methylated amorphous SiO2 (a model of SiOCH), with 2.8 Si-CH3 and 1.4 OH per nm², H2 adsorbed on a full inhibitor layer of bis(dimethylamino)dimethylsilane (bound by SiMe2(NMe2)2 + H* → SiC4H12N* + C2H7N; 0.7 per nm²), 1.45 nm² cell by optB88-vdW//r²SCAN+rVV10 (remark: r2SCAN+rVV10 missed its lab check on layers' densities and losses; one patch of a glass that a learned potential made; the slab may have a lower form) -> energy of molecular adsorption, with negative values meaning bound -0.08 eV
one N atom replacing one O atom in a-InGaZnO4 cooled at a rate of 270 K ps⁻¹, charge +1, as N bonded to an O, with O bonded to Ga at 1.91 Å, In at 2.19 Å, and N bonded to Ga at 1.90 Å, In at 2.20 Å, In at 2.26 Å by r2SCAN (remark: a learned potential made the glass) -> O–N distance 1.560 Å, largest harmonic vibrational wavenumber with only the defect atoms free to move 792 cm-1, AIM charge q(O) of that atom -0.95 e, AIM charge q(N) of that atom -0.89 e